When MnIrGa in Pnma is calculated with r2SCAN, the magnitude of C_Q(Ir) is 234 MHz and the highest ν_NQR(Ir) is 122 MHz.
When the Mössbauer hyperfine parameters of 193Ir in rhombohedral La-Rh-Ir compound La2RhIr3 in R-3m is calculated with r2SCAN, the Mössbauer quadrupole splitting of iridium is -3.88 mm/s, the iridium electric field gradient (V_zz) is -25.1 ×10²¹ V/m² and the EFG asymmetry parameter η at the Ir site is 0.13.
When pyrite FeS2 in Pa-3 (on the r2SCAN structure) is calculated with G0W0@r²SCAN, the calculated direct band gap is 1.06 eV.
We ran r2SCAN on orthorhombic Y-Ru-Ir compound Y5RuIr2 in Pbam and found that its magnitude of C_Q(Ir) is 140 MHz and its highest ν_NQR(Ir) is 70.8 MHz.
When LaCeCd2As2O2 in P4mm is calculated with r2SCAN, the number of electrons in occupied 4p states per As atom is 4.3, the centre of gravity of the occupied As 4p states with respect to the top of the valence band is -2.95 eV, the number of electrons in occupied 2p states per O atom is 4.7 and the centre of gravity of the occupied O 2p states with respect to the top of the valence band is -4.52 eV.
We ran r²SCAN+rVV10 shifted to the HSE06 gap on monoclinic Y2OCl3 in C2/m and found that its real refractive index (589 nm) is 2.20.
We ran r2SCAN on orthorhombic Sc-Cu-Au compound ScCu2Au in Pmmn and found that its gold electric field gradient (V_zz) is -12.0 ×10²¹ V/m², its EFG asymmetry parameter η at the Au site is 0.90, its magnitude of C_Q(Au) is 159 MHz and its highest ν_NQR(Au) is 89.5 MHz.
When the point defect Cd_Zr in monoclinic zirconia in P21/c is calculated with r²SCAN with HSE06 band edges (remark: further charges may be stable), the (2−/0) CTL above the VBM is 1.18 eV and the (2−/0) CTL below the CBM is 4.03 eV.